Calculated properties

| compound | case | theory | remark | standard ΔG at 25 °C [kJ mol⁻¹] |
|---|---|---|---|---|
| aqueous conversion of [Zn(C2H3N4)(H2O)5]⁺ (octahedral, singlet, ligand bound by 1 ring N) to [Zn(C2H4N4)(OH)(H2O)2]⁺ (tetrahedral, singlet, ligand bound by 1 ring N, protonated at ring N) | balanced by liquid water; ligand, in any protonation state: 3-amino-1,2,4-triazole | PBE0-D3(BJ)/SMD//B3LYP-D4 with no outer waters | not checked against measurements | -17.3 |
| aqueous conversion of [Fe(C3H3O4)(H2O)5]²⁺ (octahedral, sextet, ligand bound by 1 carboxyl O, protonated at carboxyl O) to [Fe(C3H3O4)(H2O)4]²⁺ (octahedral, sextet, ligand bound by 2 carboxyl O, protonated at carboxyl O) | balanced by liquid water; ligand, in any protonation state: malonate | PBE0-D3(BJ)/SMD//B3LYP-D4 with no outer waters | not checked against measurements | -0.2 |
| aqueous conversion of [Al(C2H7O7P2)(H2O)4]²⁺ (octahedral, singlet, ligand bound by 2 phosphoryl O, protonated at alcohol O and phosphoryl O ×3) to [Al(C2H7O7P2)(H2O)5]²⁺ (octahedral, singlet, ligand bound by 1 phosphoryl O, protonated at alcohol O and phosphoryl O ×3) | balanced by liquid water; ligand, in any protonation state: 1-hydroxyethane-1,1-diphosphonate | r2SCAN-D4/SMD//B3LYP-D4 with no outer waters | not checked against measurements | -5.9 |
| aqueous conversion of [Ru(C2H5O7P2)(OH)(H2O)3]⁻ (octahedral, doublet, ligand bound by 2 phosphoryl O, protonated at alcohol O and phosphoryl O) to [Ru(C2H4O7P2)(H2O)4]⁻ (octahedral, doublet, ligand bound by 2 phosphoryl O, protonated at alcohol O) | balanced by liquid water; ligand, in any protonation state: 1-hydroxyethane-1,1-diphosphonate | r2SCAN-D4/SMD//B3LYP-D4 with no outer waters | not checked against measurements | 11.8 |